First-principles data

Task: estimate the DFT-LDA result for Nb2C (space group P42/mnm).
Answer: density of states within about 0.2 eV of the Fermi level 0.513 states/eV per atom

Task: estimate the r²SCAN+SOC result for CaAu2GaAl (space group I-4m2) (on the lattice of CaZn2GaAl).
Answer: density of states within about 0.2 eV of the Fermi level 0.413 states/eV per atom

Q: What does DFT-LDA give for TiNbPt6 (space group P4/mmm)?
A: The density of states within about 0.2 eV of the Fermi level is 1.137 states/eV per atom.

Q: What does HSE give for LaYAuGe (space group Amm2) (on the lattice of LaYRhGe)?
A: The density of states within about 0.2 eV of the Fermi level is 0.592 states/eV per atom and the mean Fermi velocity is 3.736 10⁵ m/s.

Q: What does r²SCAN give for ScZnGaGe (space group Pmmm)?
A: The density of states within about 0.2 eV of the Fermi level is 0.379 states/eV per atom, the mean Fermi velocity is 6.914 10⁵ m/s, the Drude plasma energy (mean over directions) is 6.813 eV and the resistivity times mean free path, ρλ (mean over directions) is 9.793 10⁻¹⁶ Ω m².

Q: What does OFR2 give for Ti3VAl2N2 (space group P3m1)?
A: The density of states within about 0.2 eV of the Fermi level is 0.539 states/eV per atom.

Task: estimate the GGA-PBEsol result for Au4Co3 (space group I4/mmm).
Answer: density of states within about 0.2 eV of the Fermi level 1.055 states/eV per atom, spin polarisation near the Fermi level -70.00 %, shear modulus (Hill average) 46.16 GPa, Young's modulus (Hill average) 127.8 GPa, elastic constant C11 260.3 GPa and elastic constant C12 139.9 GPa

Task: estimate the HSE result for CaMgZnAl (space group F-43m) (at 3 GPa).
Answer: density of states within about 0.2 eV of the Fermi level 0.262 states/eV per atom and mean Fermi velocity 10.47 10⁵ m/s

Q: What does DFT-LDA give for Ca3AlN (space group Pm-3m) (on the lattice of Ca3GaN)?
A: The density of states within about 0.2 eV of the Fermi level is 0.762 states/eV per atom.

Task: estimate the GGA-PBEsol result for Ti2Ru (space group P-3m1).
Answer: density of states within about 0.2 eV of the Fermi level 1.032 states/eV per atom, spin polarisation near the Fermi level -2.96 %, largest spin moment on one atom 0.749 μB, Drude plasma energy (mean over directions) 3.889 eV, Drude plasma energy (in the basal plane) 4.030 eV and Drude plasma energy (along c) 3.590 eV

Q: What does HSE give for CaHfPt2Sn (space group I-4m2)?
A: The density of states within about 0.2 eV of the Fermi level is 0.509 states/eV per atom.

Q: What does r²SCAN+rVV10 give for Sc2NiAs (space group Amm2) (-3% biaxial strain in the (001) plane, other dimensions held)?
A: The density of states within about 0.2 eV of the Fermi level is 0.519 states/eV per atom and the mean Fermi velocity is 3.147 10⁵ m/s.

Q: What does SOGGA give for Al4NP2Sb (space group P-4m2)?
A: The density of states within about 0.2 eV of the Fermi level is 0.045 states/eV per atom.

Q: What does HSE12s+SOC give for ZrCoAl5 (space group P4/mmm)?
A: The density of states within about 0.2 eV of the Fermi level is 0.252 states/eV per atom.

Task: estimate the rev-vdW-DF2 result for WNbCSn (space group P-3m1).
Answer: density of states within about 0.2 eV of the Fermi level 0.566 states/eV per atom

Task: estimate the mBEEF result for fcc Pd (+0.8% biaxial strain in the (110) plane).
Answer: density of states within about 0.2 eV of the Fermi level 2.040 states/eV per atom, mean Fermi velocity 3.024 10⁵ m/s, Drude plasma energy (mean over directions) 7.420 eV, resistivity times mean free path, ρλ (mean over directions) 4.530 10⁻¹⁶ Ω m², energy relative to the unstrained cell 0.925 meV/atom and mean in-plane stress, positive in tension 1.398 GPa
In the lab, unstrained Pd (Fm-3m) shows a plasma energy of 5.5 eV.

Task: estimate the PBEsol+SOC result for Ca2MnO3 (space group Immm) (on the lattice of Ca2CuO3).
Answer: density of states within about 0.2 eV of the Fermi level 0.158 states/eV per atom, largest spin moment on one atom 2.997 μB and largest orbital moment on one atom, in size 0.026 μB

Q: What does DFT-LDA give for NbAu (space group Pmma) (on the lattice of NbPt)?
A: The density of states within about 0.2 eV of the Fermi level is 0.691 states/eV per atom.

Q: What does r²SCAN give for CaGd2InS (space group P4/mmm) (remark: not the ground state)?
A: The density of states within about 0.2 eV of the Fermi level is 0.386 states/eV per atom, the spin polarisation near the Fermi level is 31.82 % and the largest spin moment on one atom is 6.945 μB.

Q: What does HSE give for ScPd2InGa2 (space group P-3m1)?
A: The density of states within about 0.2 eV of the Fermi level is 0.414 states/eV per atom.

Q: What does HSE06+D3(BJ) give for SnVS4 (space group R3m)?
A: The density of states within about 0.2 eV of the Fermi level is 0.134 states/eV per atom, the spin polarisation near the Fermi level is 44.30 % and the largest spin moment on one atom is 1.247 μB.

Task: estimate the rev-vdW-DF2 result for Lu3C2 (space group P-3m1) (on the lattice of Y3C2).
Answer: density of states within about 0.2 eV of the Fermi level 0.405 states/eV per atom

Task: estimate the r²SCAN+D3(BJ) result for alpha-Sn (+4.5% biaxial strain in the (001) plane, other dimensions held).
Answer: density of states within about 0.2 eV of the Fermi level 0.068 states/eV per atom, energy relative to the unstrained cell 38.39 meV/atom and mean in-plane stress, positive in tension 3.582 GPa

Q: What does DFT-LDA give for NbTiZnIn (space group P4mm)?
A: The density of states within about 0.2 eV of the Fermi level is 0.642 states/eV per atom and the mean Fermi velocity is 3.426 10⁵ m/s.

Q: What does vdW-DF-cx give for Rh2Ru (space group Immm)?
A: The density of states within about 0.2 eV of the Fermi level is 0.967 states/eV per atom and the mean Fermi velocity is 4.796 10⁵ m/s.

Q: What does HSE give for Al4NAs3 (space group Amm2)?
A: The density of states within about 0.2 eV of the Fermi level is 0.043 states/eV per atom.

Task: estimate the GGA-PBEsol result for LuNi2Si2 (space group I4/mmm) (+2% uniaxial strain along [100], other dimensions held).
Answer: density of states within about 0.2 eV of the Fermi level 0.600 states/eV per atom, energy relative to the unstrained cell 4.155 meV/atom and uniaxial stress, positive in tension 4.748 GPa

Q: What does mBEEF give for HfAg5 (space group P4/mmm) (+2% biaxial strain in the (001) plane, other dimensions held)?
A: The density of states within about 0.2 eV of the Fermi level is 0.550 states/eV per atom, the energy relative to the unstrained cell is 8.674 meV/atom and the mean in-plane stress, positive in tension is 3.625 GPa.

Q: What does HSE give for Ti5CuAl4 (space group P4/mmm)?
A: The density of states within about 0.2 eV of the Fermi level is 0.558 states/eV per atom.

Task: estimate the PBEsol+SOC result for Fe6ZnSi (space group P4/mmm).
Answer: density of states within about 0.2 eV of the Fermi level 0.828 states/eV per atom, largest spin moment on one atom 2.413 μB and largest orbital moment on one atom, in size 0.063 μB

Q: What does GGA-PBEsol give for Pd3Pt (space group I4/mmm)?
A: The density of states within about 0.2 eV of the Fermi level is 2.027 states/eV per atom, the mean Fermi velocity is 2.698 10⁵ m/s, the Drude plasma energy (mean over directions) is 6.729 eV, the Drude plasma energy (in the basal plane) is 6.931 eV, the Drude plasma energy (along c) is 6.307 eV and the resistivity times mean free path, ρλ (mean over directions) is 4.352 10⁻¹⁶ Ω m².

Q: What does r²SCAN give for SrPdZn (space group P-6m2)?
A: The density of states within about 0.2 eV of the Fermi level is 0.415 states/eV per atom, the mean Fermi velocity is 6.968 10⁵ m/s, the Drude plasma energy (mean over directions) is 5.261 eV, the Drude plasma energy (in the basal plane) is 5.738 eV, the Drude plasma energy (along c) is 4.146 eV and the resistivity times mean free path, ρλ (mean over directions) is 14.89 10⁻¹⁶ Ω m².